Calculated properties

We ran SevenNet-0 (machine-learned potential) on Ni4MgMnSn2 (P4/mmm) and found that its enthalpy of mixing ΔH_mix from the Fm-3m end members Ni2MnSn and Ni2MgSn is -5.319 meV/atom.